Computed values

NaMgAs [F-43m, no. 216], lattice parameters set to NaMgSb values / rSCAN / theoretical bandgap energy 0.61 eV
strontium hexafluorotitanate (SrTiF6) [R-3m, no. 166] / RS-DDH / theoretical bandgap energy 8.99 eV
In2BiSbSe4 [P2/m, no. 10] / HSE06 / theoretical bandgap energy 0.00 eV
CdRh2In [Fm-3m, no. 225] / PBEsol (remark: without LO-TO splitting) / top zone-centre optical mode 194 cm⁻¹